compound; functional; remark; E_seg relative to the most stable bulk Ir site (negative = bound) [eV]
O diffusion along the Σ9 (114)[1-10] symmetric tilt grain boundary in fcc Ir; r²SCAN; this method missed its lab check; -1.52